Computed values

Formula & System & Method & Remark & Adsorbate-induced vacuum level shift relative to the adsorbate-free surface [eV] \\
\hline
hydroxylated α-cristobalite SiO₂(101) (single silanols, 4.9 OH/nm²) & adsorbed product of the step O-HfCl2(OH)* + H2O → O-HfCl(OH)2* + HCl (earlier: HfCl4 binds at O-H and loses Cl as HCl, then H2O replaces the grafted group's Cl with OH, releasing HCl), surface concentration Γ = 0.61 nm⁻² & r2SCAN on r2SCAN+rVV10 geometries & the product may have lower forms & -0.34 \\
bare (0001) surface of α-Al₂O₃ & reacted HBr (split into Br (on Al) and H (on O)), surface concentration Γ = 0.73 nm⁻² & r2SCAN on r2SCAN+rVV10 geometries & other products may be lower & 0.66 \\
fluorinated monoclinic HfO₂(1̄11) surface (18.3 F/nm²) & reacted InMe3 (split into C2H6In (on F) and CH3 (on Hf)), surface concentration Γ = 0.76 nm⁻² & r2SCAN on r2SCAN+rVV10 geometries & the surface is metastable, as it has a lower form; other products may be lower & -1.39 \\
dimerized Si(100) (2×1) fully covered by OH/H pairs, one per dimer, with the OH groups in line along one side of the row & intact adsorbed MeOH, surface concentration Γ = 0.85 nm⁻² & r2SCAN on r2SCAN+rVV10 geometries & - & 0.16 \\